compound	symmetry	system	theory	remark	result	measured
Al2In4N3P3	Cm	-	r2SCAN	-	density of states within about 0.4 eV of the Fermi energy 0.085 states/eV per atom	-
yttrium hexaboride	Pm-3m	(111)-oriented surface, 4.7 Å slab	LDA	-	density of states within about 0.2 eV of the Fermi energy 0.237 states/eV per atom	-
Ga2InBAs4	Pm	Sn_Ga center (site 1 of 2), 1 in every 8 substituted	LDA	doubtful: it includes the strain energy of another functional's geometry	ΔE_sub 0.94 eV	-
Sn2GeSi	R3m	(11-20)-oriented surface, hydrogen-terminated film, 6.4 Å thick	PBEsol	-	ionization potential (IP) 4.63 eV	-
AgCu2Sn	Ama2	(100) surface, 6.7 Å film	PBEsol+D3(BJ)	-	work function Φ 4.59 eV	-
rhombohedral bismuth(III) telluride	-	-	rev-vdW-DF2	doubtful: the gap is so narrow that the bands may be inverted	average electron effective mass 0.09 m_e	electron mass 0.58 m_e (tetradymite, density-of-states)
ScAlSb2	R3m	(11-20)-oriented surface, 8.9 Å slab	HSE06	doubtful: the cells may differ in a second way, such as a distortion that only some of them made, so their differences needn't come from the stated change	ionization potential (IP) 5.38 eV	-
GeSiS4	I-4	-	HSE06@PBE	-	calculated band gap 3.53 eV	-